Calculated properties

formula & space group & case & method & isomer shift against CaSnO3 or SnO2 (Sn) [mm/s] & quadrupole splitting (Sn) [mm/s] & field gradient Vzz (Sn) [×10²¹ V/m²] & field gradient's asymmetry (Sn) \\
\hline
Hf6MnSn2 & P-62m & 119Sn Mössbauer spectrum & r²SCAN & 1.63 & -0.65 & 7.87 & 0.00 \\
Al3 Pt1 Sc3 Sn2 & P-62m, No. 189 & Mössbauer signal from 119Sn nuclei & r²SCAN & 1.69 & 0.94 & -11.3 & 0.00 \\